Calculations on wurtzite GaN with Si on 18.8% of the cation sites and compensating vacancies on 6.25% of the cation sites (stress-free, one quasi-random Ga36Si9N48 cell) with HSE06 (remark: not checked against measurements) yield a static permittivity perpendicular to c (at fixed strain) of 9.17 and a static permittivity along c (at fixed strain) of 10.29.

With r2SCAN, we obtain for an O atom (bonded to 2 In and 1 Zn; to 2 In and 2 Zn without the defect; 2.21 Å from the defect) at an O vacancy holding one H (charge +1; as H on metal; the missing O was bonded to 2 In and 2 Zn; nearest metals Zn at 2.2 Å, In at 2.2 Å, Zn at 2.6 Å, Zn at 2.6 Å and In at 2.7 Å) in amorphous In-Ga-Zn oxide (In:Ga:Zn = 5:1:6) (remark: not checked against measurements; a learned potential made the glass; without the cell's charged background, about 0.2 eV higher per unit of positive charge; with the core hole its sign may differ) an initial-state O 1s binding-energy shift (relative to its element's mean in the defect-free film) of -0.17 eV and an initial-state O 1s binding-energy shift (relative to the same atom without the defect) of -0.21 eV.

With HSE06, we obtain for N_Si in free-standing monolayer MoSi$_2$N$_4$ (remark: an unsure charge correction; such values missed their lab check) a transition level above valence band (-1/-2) of 2.54 eV, a transition level below conduction band (-1/-2) of -0.26 eV and a transition level relative to the vacuum level (-1/-2) of -3.25 eV.

With ωB97M-V//PBE0-D3(BJ), we obtain for the gas-phase reaction SiMe2(NMe2)2 + H2O → SiMe(NMe2)2(OH) + CH4 (remark: not checked against measurements; the barrier from the reactants' complex may be much higher) an activation enthalpy at 298 K (one step, from separated reactants) of 186.0 kJ/mol, a Gibbs energy of activation at 298 K and 1 bar (one step, from separated reactants) of 237 kJ/mol, a Gibbs energy of activation at 500 K and 1 bar (one step, from separated reactants) of 272 kJ/mol and a Gibbs energy of activation at 700 K and 1 bar (one step, from separated reactants) of 305 kJ/mol.